Calculated properties

formula	space group	case	functional	remark	pair binding energy for (Ca_Al–N_O)⁺⁵ from Ca_Al⁺² + N_O⁺³ (energy cost of separating the pair) [eV]
alpha-Al₂O₃	No. 167	N–Ca complex (N_O–Ca_Al)	PBE0	Ca_Al–N_O(+5) may not be converged	2.17